DFT results

compound; space group; case; functional; remark; ⁶⁷Zn isotropic hyperfine interaction A_iso [MHz]; Zn-67 anisotropic HFCC A_dip (A∥ = A_iso + 2A_dip) [MHz]
wurtzite ZnO; P63mc; N on O's site next to Na on Zn's site, charge +2, spin 1, about C1 symmetry, nucleus: Zn with 3 O at 1.93 Å and 1 N at 2.08 Å, 2.08 Å from the atom with the most spin; HSE06; the isotropic part lacks core polarization; 6.72; 3.27